Calculated properties

Calculations on gaseous TaCl5(C2H4) (name: pentachloro(ethylene)tantalum) with ωB97X-D3(BJ) yield a maximum Cl-Ta-Cl angle of 170 °. With one-shot HSE06 on r2SCAN+rVV10 orbitals and geometries, we obtain for a free-standing (100) slab of monoclinic (P21/c) ZrO$_{2}$ with 6 cation layers (each face losing 1 O per 28 Å² and gaining 2 F for every O lost) (remark: this method missed its lab check; the k-mesh can miss a band edge) an E$_{vac}$ − E$_{VBM}$(bulk) averaged over both surfaces of 9.70 eV. Calculations on the reaction [C4H12NSi]* + Hf(NMe2)4 → NMe2* + [C4H12NSi]Hf(NMe2)3* (Hf(NMe2)4 = tetrakis(dimethylamido)hafnium) at a full inhibitor layer of bis(dimethylamino)dimethylsilane (bound by SiMe2(NMe2)2 → SiC4H12N* + C2H6N*; 1.1 per nm²), less one molecule per cell, on clean TiN(100) (supercell area 1.78 nm², p$_{gas}$ = 10 Pa) with transition-state theory on r2SCAN+rVV10 (remark: not checked against measurements; from a constrained structure, not a true saddle; its electronic state is in doubt; with estimated vibrations) yield a log10 A (s⁻¹), reaction from the adsorbed state, 250 °C of 13.1 and a log10[k(250 °C)/s⁻¹] for the adsorbed precursor state reacting of -36.4. With RPBE//rev-vdW-DF2, we obtain for the reaction TiCpCl2* + AlH(CH3)2Cl* → TiHCpCl2* + Al(CH3)2Cl* on Al-terminated Al3Ti(110) (remark: a much lower path may exist) an E$_{TS}$ − E$_{IS}$, with the reactants adsorbed separately as the initial state of 1.20 eV. With PBE0-D3(BJ)//ωB97X-D3(BJ), we obtain for the reaction NiH(g) → Ni(g) + H(g) (remark: not checked against measurements; the double hybrid and the other functionals disagree) a D_0 of 2.68 eV. Calculations on Be on the In site ($\mathrm{Be_{In}}$) in ZnInGaO$_{4}$ (zinc indium gallium oxide) (space group R3m) with DD-RSH-CAM (remark: the host's gap may be too wide; this method missed its lab check) yield an E(-/+) - E$_{VBM}$ of 2.23 eV and an E$_{CBM}$ - E(-/+) of 2.23 eV. With a collision-limit estimate on CCSD(T)//PBE0-D3(BJ), we obtain for the gas-phase reaction TeMe(SMe) → TeMe + SMe (remark: not checked against measurements; spin-orbit coupling is treated only roughly) a maximum possible log10 k∞ at 200 °C, k∞ in s⁻¹ of -5.4, a maximum possible log10 k∞ at 300 °C, k∞ in s⁻¹ of -1.4 and a maximum possible log10 k∞ at 400 °C, k∞ in s⁻¹ of 1.3. Calculations on Pca2₁ ZrO$_{2}$ with Sr on 3.12% and Ta on 6.25% of the cation sites (zero stress, one Zr$_{29}$Ta$_{2}$SrO$_{64}$ special quasirandom structure (SQS)) with r2SCAN+rVV10 (remark: not checked against measurements) yield a unit-cell edge length a of 5.277 angstrom, a cell parameter b of 5.066 angstrom and a c-axis lattice constant of 5.091 angstrom. Calculations on CH$_{3}$CH$_{2}$CH(ads) → CH$_{3}$CH$_{2}$C(ads) + H(ads) on the Ru(10-11) surface with rev-vdW-DF2 (remark: not checked against measurements) yield a reaction energy for separately adsorbed reactants and products of -0.94 eV. Calculations on the gas-phase reaction Zn(dmap)2 → Zn(dmap) + dmap (dmap: 1-dimethylamino-2-propoxo) with a collision-limit estimate on r2SCAN-D4//PBE0-D3(BJ) (remark: not checked against measurements) yield a maximum possible log10 k∞ at 200 °C, k∞ in s⁻¹ of -19.7, a maximum possible log10 k∞ at 300 °C, k∞ in s⁻¹ of -12.5 and a maximum possible log10 k∞ at 400 °C, k∞ in s⁻¹ of -7.4. Calculations on gaseous AlHEt2⁺ (doublet, cation of: diethylhydridoaluminium) with ωB97X-D3(BJ) yield a zero-point energy of 3.654 eV. With B2GP-PLYP-D3(BJ)//ωB97X-D3(BJ), we obtain for gaseous Ta(NH2)4 (name: tetraamidotantalum) (remark: not checked against measurements) a VIE of 5.55 eV and an adiabatic ionization potential of 4.91 eV. Calculations on Si$_{0.5}$Ge$_{0.5}$(100)(2×1) with one H per dimer atom, after H-to-Cl exchange of 1.6 H/nm² (surface unit cell of 1.23 nm²) with r2SCAN+rVV10 (remark: from a provisional projection; one random arrangement of the alloy) yield a mean ICOHP for Cl-Si pairs where the added Cl binds to 1 Si of -6.98 eV and a mean Cl-Si bond order (ICOBI) for added Cl bonded to 1 Si of 0.88. With RPBE, we obtain for the Σ11 (441)/(-2-25)[1-10] asymmetric tilt grain boundary in fcc Au (remark: the same calculation in r2SCAN missed its lab check; a lower structure may exist; may depend on the cell's size) a grain boundary energy of 0.266 J/m^2. With r2SCAN+rVV10, we obtain for the etch step *ReO + *O → ReO2(g) (the Re is an adatom, and takes O from the terrace) on Re(0001) whose terrace holds 8.6 O atoms per nm² (surface unit cell of 1.05 nm²) a Bader charge of the reacting O atom at the transition state of -1.06 e. With PW6B95-D3(BJ)//ωB97X-D3(BJ), we obtain for CuCl + NH$_{3}$ → CuH(NH$_{2}$)Cl (gas phase, oxidative addition) (remark: the same calculation in ωB97M-V missed its lab check on activation energies) a ΔH‡ (298 K, triplet path, vs. separated reactants) of 259.9 kJ mol⁻¹.